[MACE-MPA-0 (machine-learned potential)] GaAlBiScO6 in R3: ΔH_f = -2.47 eV/atom
[PET-OMAD-S (machine-learned potential)] WHfCN in P3m1: ΔH_f = -0.73 eV/atom
[MACE-MPA-0 (machine-learned potential)] SiGeN2O in Cc: ΔH_f = -1.19 eV/atom
[DFT (LDA)] In2O3 in C2/c (remark: doubtful: it includes the strain energy of another functional's geometry): ΔH_f = -1.62 eV/atom [measured: In2O3 (Ia-3): formation enthalpy -221.3 kcal/mol (298 K)]
[PBE+D3] ZnCdMgS2O in Cmc2_1 (remark: doubtful: it includes the strain energy of another functional's geometry): ΔH_f = -1.25 eV/atom
[PBE+D3(BJ)] Bi2Te3 in R-3m, two-dimensional crystal, 1 layer: ΔH_f = -0.14 eV/atom
[DFT-PBE] 1T-NiTe2 in P-3m1 (remark: doubtful: it includes the strain energy of another functional's geometry): ΔH_f = -0.22 eV/atom [measured: formation enthalpy -21 kcal/mol (298 K)]
[PET-OMAD-S+D3(BJ) (machine-learned potential)] ordered MoSe1.4Te0.6 in Cm, two-dimensional crystal, 1 layer: ΔH_f = -0.37 eV/atom
[DFT-PBEsol] Si2CO6 in C2 (remark: doubtful: it includes the strain energy of another functional's geometry): ΔH_f = -2.22 eV/atom
[SevenNet-l3i5 (machine-learned potential)] In2Ni3LiMg2 in P-4m2: ΔH_f = -0.24 eV/atom
[DFT-PBEsol] WGeSi in Cmmm (remark: doubtful: it includes the strain energy of another functional's geometry): ΔH_f = -0.21 eV/atom
[PBE+D3(BJ)] ordered BeI1.5Br0.5 in Cm: ΔH_f = -0.89 eV/atom
[DFT-PBEsol] ordered SnPtS1.5Se2.5, two-dimensional crystal (remark: doubtful: it includes the strain energy of another functional's geometry): ΔH_f = -0.40 eV/atom
[revPBE] ordered GeS0.5Te0.375Se0.125 in Cm (remark: doubtful: it includes the strain energy of another functional's geometry): ΔH_f = -0.10 eV/atom
[AM05] Co2SrAs2 in I4/mmm: ΔH_f = -0.61 eV/atom
[DFT (LDA)] ordered SnSe1.75S0.25 in P1: ΔH_f = -0.24 eV/atom